alpha-quartz SiO2 in P3221, Al on Si's site next to S on O's site, charge +3, C1 symmetry | RPBE at r²SCAN's lattice (remark: the structure may be metastable in r2SCAN) | shortest S–O bond length at the defect 1.587 angstrom